Simulation summary

shandite-type Sn$_{2}$Co$_{3}$S$_{2}$, neutral sulfur vacancy defect (VS), supercell size: 28 atoms
functional: DFT (PBE)
average nearest-neighbor outward relaxation at the defect site: -0.027 angstrom
largest atomic shift in the host crystal: 0.151 angstrom

SnHgSe$_{3}$ (No. 156), 2D slab, 2L
functional: DFT-LDA
remark: doubtful
work function: 6.11 eV

trigonal K<sub>2</sub>TiF<sub>6</sub> (P-3m1), neutral potassium vacancy defect, supercell of 27 atoms
functional: DFT (r2SCAN)
total spin moment m$_{s}$ of the cell: 1 μB
largest local spin magnetic moment μ$_{spin}$: 0.103 μB

Ca2SnO4 (Pbam), (010) surface, 9.7 Å film
functional: DFT (PBEsol)
surface energy γ: 1.30 J m-2

delta-WN, antimony substitutional on tungsten (SbW), 25% Sb substitution
functional: DFT (PBE)
N(E) within ~0.4 eV of E$_{F}$: 0.373 states/eV per atom

LaB$_{12}$Pb (No. 123)
functional: DFT-LDA
N(E) within ~0.4 eV of E$_{F}$: 0.084 states/eV per atom

hcp Sc (P63/mmc)
functional: DFT (PBEsol)
N(E) within ~0.2 eV of E$_{F}$: 1.936 states/eV per atom
average v$_{F}$: 2.369 10⁵ m/s

AlTi (No. 187)
functional: DFT (PBE)
a-axis lattice constant: 2.883 angstrom
unit cell dimension c: 4.645 angstrom
density: 3.719 g/cm3
⟨d$_{NN}$⟩: 2.857 angstrom
shortest interatomic distance: 2.857 angstrom
lab value: AlTi (P4/mmm): density = 3.8 g/cm³ (given as specific gravity)